Simulation summary

| Formula | Symmetry | System | Theory | Remark | Result |
|---|---|---|---|---|---|
| C₃Ge₃Si₄Sn₂ | P1 | neutral C vacancy (next to 3 Si and 1 Sn), 24-atom cell | r²SCAN | - | mean outward NN displacement Δr around the defect -0.215 angstrom; largest host-atom relaxation distance 1.076 angstrom |
| Se₄Ta₂Te₂W | P3m1 | S at the Te position (site 1 of 2), 1 in 8 | LDA | doubtful: the cells may differ in a second way, such as a distortion that only some of them made, so their differences needn't come from the stated change | density of electronic states g(E) within roughly 0.4 eV on either side of the Fermi level 0.543 states/eV per atom |